Computed values

gas-phase reaction Al(CH3CH(CH3)O)(CH3)2 + Si(OH)2(OSiH3)2 → Al(OSi(OH)(OSiH3)2)(CH3)2 + CH3CH(CH3)OH, second reactant: a molecular model of a geminal silanol; surface modeled: silica; ωB97M-V//ωB97X-D3(BJ) (remark: not checked against measurements; the pair has a much lower bound form, so the molecule may stay on the site instead; the new group bends back onto the metal, which a surface may not allow); Gibbs free energy change for the reaction at 100 °C and 1 bar -17.5 kJ/mol; Gibbs free energy change for the reaction at 200 °C and 1 bar -14.8 kJ/mol; Gibbs free energy change for the reaction at 300 °C and 1 bar -12.3 kJ/mol; Gibbs free energy change for the reaction at 400 °C and 1 bar -9.9 kJ/mol